HfPd7Ge2 (I4/mmm) / DFT-r2SCAN / unscreened plasma frequency 4.19 eV / root-mean-square Fermi velocity 7.15 ×10⁵ m/s / ρ·λ 20.8 ×10⁻¹⁶ Ω m² / lowest Drude plasma frequency 3.48 eV / ωp,max 4.50 eV / best-axis ρλ 17.8 ×10⁻¹⁶ Ω m²
MnPd4Au4 (I4/mmm) / DFT-r2SCAN / unscreened plasma frequency 5.97 eV / root-mean-square Fermi velocity 8.07 ×10⁵ m/s / ρ·λ 11.7 ×10⁻¹⁶ Ω m² / lowest Drude plasma frequency 5.60 eV / ωp,max 6.15 eV / best-axis ρλ 11.2 ×10⁻¹⁶ Ω m²